Simulation summary

With r2SCAN, we obtain for AsCuKO4 (space group I-4) (element: K) a hull distance of the fully K-depleted structure of 124 meV per atom.
With r2SCAN+U, we obtain for F4KMn (space group Cmc21) (element: K) a hull distance of the fully K-depleted structure of 7 meV per atom.